Computed values

[r²SCAN] trigonal Ni3PdGeSi (P3m1, trigonal): volume = 12.0 Å³/atom
[MS-PBEl] monoclinic ordered Cs0.5Rb0.25K0.25CdP (C2/m, monoclinic): hole mass (harmonic mean over directions) = 0.120 m_e
[GGA-PBEsol] TiVO3 (R3c), neutral O vacancy, 40-atom cell: computed gap between filled and empty levels = 0.119 eV
[r²SCAN] trigonal Cu2Ag (P-3m1, trigonal), (11-20) surface, 4.0 Å thick layer (remark: doubtful: the k-mesh, or the interpolation on it, may be too coarse): density of states within about 0.2 eV of the Fermi level = 0.295 states/eV per atom
[optPBE-vdW] Mn2Fe2Co2GaAl (P-4m2), neutral Co vacancy, 32-atom cell (remark: doubtful): density of states within about 0.4 eV of the Fermi level = 0.846 states/eV per atom, spin polarisation near the Fermi level = 70.45 %, net spin moment of the cell = 21.07 μB, largest spin moment on one atom = 2.548 μB
[MS-B86bl] Rh5V4, (100)-oriented slab, approximately 8 Å thick, {110} in cubic notation: density of states within about 0.2 eV of the Fermi level = 1.197 states/eV per atom
[r²SCAN] orthorhombic PdRb2F2Cl2 (Pmm2, orthorhombic), K at the Rb position (site 2 of 2), 1 out of 8: lattice constant a = 3.899 Å, lattice constant b = 6.735 Å, lattice constant c = 6.789 Å, mean distance from the doped site to its 4 nearest neighbours = 2.864 Å, change in volume per atom = -1.155 %
[HSE] orthorhombic Cd3Be2SSe4 (Imm2, orthorhombic): computed band gap = 2.34 eV
[r²SCAN] tetragonal Y2La2Ge2O (I4/mmm, tetragonal), (100) surface, 11.3 Å thick layer: density of states within about 0.2 eV of the Fermi level = 0.884 states/eV per atom
[r²SCAN] Mg2Fe3P (R-3m), Zn substituting for Fe, 1 in 12 (remark: not the ground state): density of states within about 0.4 eV of the Fermi level = 0.608 states/eV per atom, spin polarisation near the Fermi level = -36.62 %, net spin moment of the cell = 23.75 μB, largest spin moment on one atom = 2.486 μB
[HSE] Mg2Pt4Pd2B, (101) film, about 9 Å thick ({111} on the underlying cubic axes), with Cd for the outermost Mg: work function = 5.00 eV
[HSE] monoclinic LuY6LaSi8 (Cm, monoclinic): computed band gap = 0.00 eV